DFT results

Q: What does LDA give for Sn₂CuZnO₆ in R3, no. 146 (remark: doubtful: it includes the strain energy of another functional's geometry)?
A: The alloy formation enthalpy from the R3̄ parent compounds ZnSnO₃ and CuSnO₃ is 8.135 meV per atom.